Relaxed structures from a DFT study of gaseous NbCl5(C2H4); name: pentachloro(ethylene)niobium

They can include metastable forms and fragments. An ion may have rearranged or come apart. Learned potentials proposed many of the starting structures.

The neutral form of NbCl5(C2H4) (2 C, 5 Cl, 4 H and 1 Nb atoms, singlet), relaxed in ωB97X-D3(BJ):
12
pbc="F F F"
Nb 0.003 -0.192 1.355
Cl 0.798 -2.298 0.825
Cl -2.111 -0.894 0.774
Cl 2.114 0.647 0.986
Cl -0.791 1.977 1.442
Cl 0.007 -0.508 3.562
C -0.236 0.829 -1.39
C 0.229 -0.41 -1.567
H 0.434 1.675 -1.29
H -1.299 1.037 -1.376
H 1.292 -0.613 -1.617
H -0.441 -1.251 -1.703

The cation of NbCl5(C2H4) (2 C, 5 Cl, 4 H and 1 Nb atoms, charge +1, doublet), relaxed in ωB97X-D3(BJ):
12
pbc="F F F"
Nb 0.459 -0.967 1.762
Cl 0.852 -2.868 2.817
Cl -1.489 -1.564 0.863
Cl 2.202 -0.992 0.399
Cl -0.103 1.361 0.648
Cl 0.563 0.364 3.531
C -0.809 1.165 -1.157
C 0.091 0.388 -1.971
H -0.882 2.219 -1.412
H -1.777 0.717 -0.953
H 0.946 0.855 -2.443
H -0.051 -0.679 -2.084

The anion of NbCl5(C2H4) (2 C, 5 Cl, 4 H and 1 Nb atoms, charge -1, doublet), relaxed in ωB97X-D3(BJ):
12
pbc="F F F"
Nb 1.131 0.49 0.03
Cl -0.174 2.391 -0.464
Cl 1.367 0.044 -2.331
Cl 3.262 1.411 0.089
Cl 1.602 -1.772 0.503
Cl 0.859 0.923 2.39
C -1.408 -0.458 0.618
C -1.269 -0.702 -0.691
H -1.117 -1.188 1.364
H -1.827 0.473 0.979
H -1.567 0.025 -1.437
H -0.859 -1.637 -1.052

The neutral form of NbCl4(C2H4) (2 C, 4 Cl, 4 H and 1 Nb atoms, doublet), relaxed in ωB97X-D3(BJ):
11
pbc="F F F"
Nb 0.916 0.589 0.787
Cl -0.031 -0.488 2.569
Cl -0.26 2.471 0.24
Cl 2.335 -0.78 -0.37
Cl 2.542 1.662 1.979
C -1.141 -0.871 -0.311
C -0.662 -0.259 -1.402
H -0.785 -1.85 -0.008
H -1.949 -0.443 0.272
H 0.1 -0.72 -2.018
H -1.065 0.689 -1.737

The cation of NbCl4(C2H4) (2 C, 4 Cl, 4 H and 1 Nb atoms, charge +1, singlet), relaxed in ωB97X-D3(BJ):
11
pbc="F F F"
Nb -0.457 -0.636 1.218
Cl 1.465 -1.682 0.844
Cl -0.434 1.423 2.022
Cl -0.991 -1.702 3.067
Cl -2.228 -1.166 0.008
C 0.105 0.153 -1.528
C 0.753 1.075 -0.805
H -0.844 0.382 -2.001
H 0.541 -0.816 -1.747
H 1.745 0.897 -0.403
H 0.344 2.071 -0.675

The anion of NbCl4(C2H4) (2 C, 4 Cl, 4 H and 1 Nb atoms, charge -1, singlet), relaxed in ωB97X-D3(BJ):
11
pbc="F F F"
Nb 0.133 -0.403 0.891
Cl -1.694 0.47 2.075
Cl 2.089 -1.653 0.553
Cl 1.519 1.226 2.073
Cl -1.097 -2.512 0.785
C 0.26 0.984 -0.731
C -0.537 -0.15 -1.123
H -0.215 1.93 -0.483
H 1.282 1.086 -1.086
H -1.619 -0.068 -1.176
H -0.122 -0.912 -1.778
